formula & symmetry & method & result \\
\hline
Li₂Zr₃N₄ & R3̄m, #166 & r²SCAN & phonon-limited resistivity at 300 K along the best direction in r2SCAN 59.86 μΩ cm; ratio of the highest to the lowest resistivity by direction in r2SCAN 25.89; phonon-limited resistivity at 77 K by Ziman's formula in r2SCAN 11.09 μΩ cm; rise of the phonon-limited resistivity with temperature at 300 K in r2SCAN 0.402 % per K; Drude lifetime of the electrons at 300 K in r2SCAN 3.2 fs; plasma energy in r2SCAN 4.18 eV \\
Zr₈Re & R3̄, #148 & r²SCAN & phonon-limited resistivity at 300 K along the best direction in r2SCAN 133.00 μΩ cm; ratio of the highest to the lowest resistivity by direction in r2SCAN 1.08; phonon-limited resistivity at 77 K by Ziman's formula in r2SCAN 28.74 μΩ cm; rise of the phonon-limited resistivity with temperature at 300 K in r2SCAN 0.346 % per K; Drude lifetime of the electrons at 300 K in r2SCAN 3.4 fs; plasma energy in r2SCAN 3.21 eV \\
PtHg₄ & Im3̄m, #229 & r²SCAN & phonon-limited resistivity at 300 K along the best direction in r2SCAN 20.66 μΩ cm; ratio of the highest to the lowest resistivity by direction in r2SCAN 1.00; phonon-limited resistivity at 77 K by Ziman's formula 4.79 μΩ cm; rise of the phonon-limited resistivity with temperature at 300 K in r2SCAN 0.339 % per K; Drude lifetime of the electrons at 300 K in r2SCAN 21.5 fs; plasma energy in r2SCAN 3.32 eV \\
GaSn₇ & P4̄3m, #215 & r²SCAN & phonon-limited resistivity at 300 K along the best direction in r2SCAN 27.96 μΩ cm; ratio of the highest to the lowest resistivity by direction in r2SCAN 1.00; phonon-limited resistivity at 77 K by Ziman's formula in r2SCAN 4.98 μΩ cm; rise of the phonon-limited resistivity with temperature at 300 K in r2SCAN 0.354 % per K; Drude lifetime of the electrons at 300 K in r2SCAN 13.2 fs; plasma energy in r2SCAN 3.64 eV \\